{"formula": "orthorhombic YSi (010)/cubic HoTl (110), lattice match 3", "xc": "r2SCAN+rVV10", "work of separation [J/m²]": 1.71, "shortest distance across [Å]": 3.06, "contact potential [eV]": -1.31}
{"formula": "orthorhombic Nb₅B₆ (010)/hexagonal InGaO₃ (101̄0)", "xc": "r2SCAN+rVV10", "remark": "this method failed a lab check: work of separation", "work of separation [J/m²]": 2.58}
{"formula": "Fm-3m Pt(111) on C2/m NbTe2(20-1)", "xc": "r2SCAN+rVV10", "work of separation [J/m²]": 1.66, "shortest distance across [Å]": 2.56, "contact potential [eV]": 0.818}
{"formula": "Fm-3m PrH2(111) on Pnnm Bi2O2S(021)", "xc": "r2SCAN+rVV10", "remark": "this method failed a lab check: work of separation", "work of separation [J/m²]": 1.28}
{"formula": "tetragonal PrSF (001)/tetragonal CaO₂ (001)", "xc": "r2SCAN+rVV10", "work of separation [J/m²]": 0.593, "shortest distance across [Å]": 2.47, "interface dipole [eV]": 1.57}
{"formula": "orthorhombic Au₂O₃ (010)/orthorhombic OsP₂ (010), lattice match 2", "xc": "r2SCAN+rVV10", "work of separation [J/m²]": 3.50, "shortest distance across [Å]": 1.54, "interface dipole [eV]": 1.57}
{"formula": "P-3m1 Sb2Te(0001) on Cmcm Ca3VN3(001)", "xc": "r2SCAN+rVV10", "remark": "this method failed a lab check: work of separation", "work of separation [J/m²]": 0.852}
{"formula": "monoclinic Ni₃Sn₄ (201̄)/monoclinic Pt₆Si₅ (001)", "xc": "r2SCAN+rVV10", "work of separation [J/m²]": 2.60, "shortest distance across [Å]": 2.32, "contact potential [eV]": -0.753}
{"formula": "C2/m TiO(20-1) on Fm-3m Cu(100), fit 3", "xc": "r2SCAN+rVV10", "work of separation [J/m²]": 2.27, "shortest distance across [Å]": 2.37, "contact potential [eV]": -1.83}
{"formula": "hexagonal Ru (101̄0)/cubic FeSi (100)", "xc": "r2SCAN+rVV10", "remark": "this method failed a lab check: work of separation", "work of separation [J/m²]": 5.02}
{"formula": "hexagonal WSe₂ (0001)/orthorhombic ScAlN₂ (010) [wurtzite (10-10)], lattice match 2", "xc": "r2SCAN+rVV10", "work of separation [J/m²]": 0.679, "shortest distance across [Å]": 2.89, "interface dipole [eV]": 0.483}
{"formula": "tetragonal LaCuOS (001)/cubic CdSe (100)", "xc": "r2SCAN+rVV10", "work of separation [J/m²]": 0.971, "shortest distance across [Å]": 2.43, "interface dipole [eV]": -0.262}
{"formula": "I4/mmm WSi2(110) on P63/mcm Hf5Si3(0001)", "xc": "r2SCAN+rVV10", "work of separation [J/m²]": 3.50, "shortest distance across [Å]": 2.32, "contact potential [eV]": 1.18}
{"formula": "H-phase Ti₂AlN (0001)/zinc-blende BN (111)A, lattice match 4", "xc": "r2SCAN+rVV10", "remark": "this method failed a lab check: work of separation", "work of separation [J/m²]": 5.06}
{"formula": "body-centered cubic Li (110)/orthorhombic ZrGe₂ (021), lattice match 3", "xc": "r2SCAN+rVV10", "work of separation [J/m²]": 1.80, "shortest distance across [Å]": 2.47, "contact potential [eV]": -1.49}
{"formula": "hexagonal K₃P (101̄0)/cubic SrTiO₃ (110), lattice match 2", "xc": "r2SCAN+rVV10", "work of separation [J/m²]": 0.476, "shortest distance across [Å]": 2.71, "interface dipole [eV]": -1.92}